First-principles data

Q: What does r²SCAN+rVV10 with HSE06 band edges give for monolayer BiOBr on ZrN(100) (remark: this method failed a lab check: a barrier's change between two contacts, against spectra)?
A: The p-type Schottky barrier is 3.961 eV.

Q: What does r²SCAN+rVV10 give for orthorhombic GdAlO₃ (001) with a cubic Cu₃Au (110) overlayer?
A: The shortest nearest-neighbor distance across the interface is 1.88 Å and the interface dipole is 0.18 eV.

Task: estimate the DFT (r2SCAN) result for TiRu/GaAs (100).
Answer: interface energy 1.21 J/m^2

Q: What does r²SCAN+rVV10 give for monoclinic NdS₂ (100) with an orthorhombic In₄Se₃ (010) overlayer?
A: The work of separation is 0.42 J/m^2, the shortest nearest-neighbor distance across the interface is 3.11 Å and the interface dipole is -0.35 eV.

Q: What does r²SCAN+rVV10 give for rhombohedral PdCoO₂ (01-12) with a cubic NiAl (110) overlayer?
A: The work of separation is 2.51 J/m^2, the shortest nearest-neighbor distance across the interface is 1.81 Å and the work function difference (NiAl minus PdCoO₂) is -0.16 eV.

Task: estimate the r²SCAN+rVV10 result for Ag(111) on HfO2(210) (polar orthorhombic hafnia structure).
Answer: equilibrium interfacial distance d0 2.07 Å

Task: estimate the r²SCAN with HSE06 band edges result for TiAl₂/6H-SiC (000-1) (remark: this method failed its lab check).
Answer: n-type Schottky barrier 1.51 eV and p-type Schottky barrier 1.40 eV

Q: What does r²SCAN with HSE06 band edges give for CaPb₃/diamond (100) (remark: this method failed its lab check)?
A: The n-type Schottky barrier is 4.53 eV and the p-type Schottky barrier is 0.76 eV.

Task: estimate the r²SCAN+rVV10 result for Cmcm NiB(010) on R-3m KPrO2(10-14) (remark: this method failed a lab check: work of separation).
Answer: work of separation 0.77 J/m^2

Q: What does r²SCAN+rVV10 give for orthorhombic InVO₄ (010) with a hexagonal Zr (0001) overlayer?
A: The shortest nearest-neighbor distance across the interface is 2.07 Å and the interface dipole is -1.96 eV.

Task: estimate the a dielectric-dependent hybrid with spin–orbit coupling result for SrSn0.5Ti0.5O3/BiAl0.25Lu0.75O3, strained to SrSn0.5Ti0.5O3 (001).
Answer: VBM of SrSn₀.₅Ti₀.₅O₃ relative to BiAl₀.₂₅Lu₀.₇₅O₃ -1.001 eV, calculated band gap of SrSn₀.₅Ti₀.₅O₃ 5.251 eV and calculated band gap of BiAl₀.₂₅Lu₀.₇₅O₃ 3.500 eV

Q: What does DFT (r2SCAN) give for Tl solute in W at 900 K?
A: The Gibbs free energy of grain boundary segregation is -1.833 eV, the most negative segregation energy is -2.277 eV and the misfit volume ΔV is 4.899 Å³.

Q: What does r²SCAN+rVV10 with HSE06 band edges give for a film of cubic HfN (100) on cubic Mg₂Ge (111) (remark: this method failed a lab check: a barrier's change between two metals on one substrate)?
A: The n-type Schottky barrier is -0.12 eV and the p-type Schottky barrier is 0.54 eV.

Task: estimate the dielectric-dependent PBE0 result for an a-Lu₀.₆Hf₀.₄O₁.₇ gate dielectric on GaN (remark: a learned potential made the glass).
Answer: calculated insulator bandgap Eg 6.005 eV

Task: estimate the r²SCAN+rVV10 result for rhombohedral Th₃N₄ (0001) with a tetragonal SmSF (001) overlayer.
Answer: work of separation 1.10 J/m^2, shortest nearest-neighbor distance across the interface 2.18 Å and interface dipole 0.65 eV

Q: What does r²SCAN+rVV10 give for orthorhombic RuSb₂ (110) with a cubic SrTiO₃ (110) overlayer?
A: The work of separation is 0.59 J/m^2, the shortest nearest-neighbor distance across the interface is 2.08 Å and the interface dipole is -0.52 eV.